HISS+SOC gives TiGeSi (Cmmm) a mean atomic volume of 15 Å³ per atom.